Computed values

r2SCAN+rVV10 gives AlRbSe4Th [#11] a n(Rb 4p) per atom summed over filled states of 6.0, a DOS-weighted average of E − E_VBM over occupied Rb 4p states of -10.61 eV, a n(Al 3p) per atom summed over filled states of 1.7, a n(Th 6d) per atom summed over filled states of 2.2, a n(Th 5f) per atom summed over filled states of 0.6 and a DOS-weighted average of E − E_VBM over occupied Th 5f states of -1.46 eV. r²SCAN gives CdAmTiSbO7 [Imma] a n(Ti 3d) per atom summed over filled states of 1.9, a DOS-weighted average of E − E_VBM over occupied Ti 3d states of -5.46 eV, a n(Sb 5s) per atom summed over filled states of 0.6, a DOS-weighted average of E − E_VBM over occupied Sb 5s states of -10.26 eV, a n(Sb 5p) per atom summed over filled states of 1.0 and a DOS-weighted average of E − E_VBM over occupied Sb 5p states of -6.95 eV.